Ti impurity at the hcp Ru (10-13)[1-210] symmetric tilt GB, 1.5 solute atoms/nm²
functional: r²SCAN
remark: this method missed its lab check
solute segregation energy from its most stable site in bulk Ru to the most favourable segregation site (negative for exothermic segregation): -0.43 eV